Simulation summary

When a P substitutional on N (site 6 of 6) in HfZr4NbN6 (space group No. 156) (substituted fraction x = 1/18) is calculated with MACE-MPA-0 (machine-learned potential), the substitution energy is 1.22 eV.

When Cu substituting for Ir in Ba6IrPt2 (space group R-3) (1 in 4) is calculated with DFT-r2SCAN, the substitution energy is 0.49 eV.

We ran DFT-PBEsol on an Ir substitutional on Co (next to 4 Mn and 8 Ni) in MnFeCo2Ni4 (space group No. 123) (substituted fraction x = 1/8) and found that its substitution energy is -0.21 eV.

When a Ti substitutional on Y (8-fold site) in Y3Pd2Ga (space group No. 123) (substituted fraction x = 1/12) is calculated with DFT-r2SCAN, the substitution energy is 1.35 eV.

When Mo substituting for Ta in Ta2RhC (space group R-3m) (1 in 14) is calculated with DFT-r2SCAN, the substitution energy is 1.04 eV.

When As substituting for N (next to 3 Hf and 3 Sc) in Sc5Hf3N8 (space group R-3m) (1 in 16) is calculated with DFT-r2SCAN, the substitution energy is 5.21 eV.

We ran SevenNet-0 (machine-learned potential) on an Al substitutional on Ga in Y4GaTeSe2 (space group No. 10) (substituted fraction x = 1/4) and found that its substitution energy is 0.84 eV.

We ran optPBE-vdW on a Nb substitutional on In in InGaZnO4 (space group No. 160) (substituted fraction x = 1/4) and found that its substitution energy is -0.99 eV.

We ran r²SCAN+rVV10 on a Bi substitutional on Se in ordered Cd0.25Hg0.75Se (space group No. 121) (substituted fraction x = 1/16) (remark: doubtful: it includes the strain energy of another functional's geometry) and found that its substitution energy is 1.72 eV.

We ran DFT-HSE06 on Ag substituting for Mg in CaMg2Ir (space group Cmcm) (1 in 16) and found that its substitution energy is 0.66 eV.

We ran DFT-PBEsol on a Ni substitutional on Co in AgCoF4 (space group No. 10) (substituted fraction x = 1/4) and found that its substitution energy is 0.42 eV.

When a Cu substitutional on Au (next to 7 Al) in CoAu3Al6 (space group No. 156) (substituted fraction x = 1/12) is calculated with DFT-PBEsol, the substitution energy is 0.47 eV.

We ran r²SCAN+D3(BJ) on P substituting for S (6-fold site) in RbKAu2S2 (space group Amm2) (1 in 8) and found that its substitution energy is 1.76 eV.

We ran N12 on a S substitutional on O (site 4 of 8) in Ca3LaTi4O12 (space group No. 6) (substituted fraction x = 1/24) (remark: doubtful: it includes the strain energy of another functional's geometry) and found that its substitution energy is 4.45 eV.

We ran DFT-r2SCAN on Zn substituting for Al (site 9 of 9) in PtAgCuAl9 (space group P4mm) (1 in 36) and found that its substitution energy is 0.03 eV.

We ran SOGGA on a S substitutional on Se in NpOSe (space group No. 129) (substituted fraction x = 1/8) (remark: doubtful: it includes the strain energy of another functional's geometry) and found that its substitution energy is -0.22 eV.